DSH run on MgGeS2 (P6_3mc) finished: calculated direct band gap = 3.128 eV
HSE06+D3(BJ) run on AlSiS (R-3m), under 2 GPa pressure finished: calculated direct band gap = 2.377 eV
GW (G₀W₀@HSE06) run on RbB2NbO6 (R-3) finished: calculated direct band gap = 4.759 eV
HSE06 run on Mg4SrS5 (C2/m) finished: calculated direct band gap = 4.124 eV